First-principles data

DFT (r2SCAN) gives body-centered cubic Re a net magnetic moment μ of 0.00 μB per atom.

DFT (r2SCAN) gives RuZr4Te4 (#87) (remark: the magnetic order is undecided) a net magnetic moment μ of 0.00 μB per atom.

DFT (r2SCAN) gives Ni3O8 (#148) a net magnetic moment μ of 0.36 μB per atom.

r2SCAN+U predicts that Ni3Mo2O8(SeO3) (P-1) (remark: the magnetic order is undecided) has a net magnetic moment μ of 0.35 μB per atom.